Calculated properties

Calculations on CuAuS [#63] with derived from AFQMC on cohesion (with the RPA's size correction) yield an electron correlation contribution to the cohesive energy of 1.96 eV/atom.
Calculations on Cu2S [#36] with derived from AFQMC on cohesion (with the RPA's size correction) yield an electron correlation contribution to the cohesive energy of 2.00 eV/atom.
Calculations on ZnMoS4 [#82] with derived from AFQMC on cohesion (with the RPA's size correction) yield an electron correlation contribution to the cohesive energy of 2.46 eV/atom.